Compound	Case	Method	Remark	Deuterium kinetic isotope effect (kH/kD) for the backward reaction at 125 °C	Deuterium kinetic isotope effect (kH/kD) for the backward reaction at 400 °C
Si dangling bond back-bonded to three N atoms near the interface of Si3N4 on the polar faces of GaN	1.0 Å into the amorphous Si3N4 from interface 2, the N face, (000-1), of GaN against Si3N4, total charge 0, reaction: Si• + H2 → Si-H + H	r²SCAN + harmonic transition-state theory	one path at one site in one model; the products have a lower arrangement; only H's modes are counted; no tunnelling; not checked against measurements	2.0	1.7
Si dangling bond (Si₂Ge back-bonds) near the interface of HfO2/SiO2 with Si0.75Ge0.25(001) strained to the Si lattice	0.4 Å into the Si0.75Ge0.25 from interface 1, the upper (001) face of Si0.75Ge0.25 against SiO2, total charge +1, reaction: Si-H + H in a bond of the channel → bare Si + H2	r²SCAN + harmonic transition-state theory	one path at one site in one model; only H's modes are counted; no tunnelling; the same calculation in HSE06 missed its lab check	2.5	2.2